Calculated properties

- LaRuAsH (P4/nmm): r2SCAN density 7.67 g/cm³, cohesive energy 4.78 eV/atom, states at Fermi level 0.468 per eV per atom
- Li2CO3 (#9): r2SCAN density 1.87 g/cm³, cohesive energy 5.19 eV/atom [lab value: Li2CO3 (C2/c): density = 2.11 g/cm³ (273 K)]
- BaSrI4 (Imma): r2SCAN+rVV10 volume 52.0 Å³ per atom
- XeO2F2 (#42): HSE06 calculated band gap 4.66 eV
- Zn2SiO4 (I-42d): PBE shear modulus 46 GPa, Young's modulus 124 GPa
- Na2S2O7 (P1): PBEsol formation energy -1.68 eV per atom [lab value: Na2S2O7 (P-1): formation enthalpy = -1925.1 kJ/mol, or -1.8138 eV/atom (298 K)]
- CsCl-type TlLa: PBE net magnetic moment 0.00 μB per atom
- AlK3H6 (#14): HSE06 net magnetic moment 0.00 μB per atom
- double perovskite ReFeMn2O6: r2SCAN+U density 6.90 g/cm³, energy above competing phases 58 meV/atom
- Na7K5O6 (#5): HSE06 calculated least direct gap 3.25 eV
- Bi5Br7 (#8): vdW-DF-cx formation energy -0.52 eV per atom
- Co6P (#123): r2SCAN net magnetic moment 1.33 μB per atom
- SrNa4P2 (#166): HSE06 under pressure (with r2SCAN's cells and pressures) least direct HSE06 gap's slope with the logarithm of the volume -3.66 eV
- Na2CuAu3 (R-3m): r2SCAN bulk modulus 81 GPa
- CdLa2O2Se2 (#137): r2SCAN net magnetic moment 0.00 μB per atom
- Ga2VTi5 (#69): PBEsol volume 15.2 Å³ per atom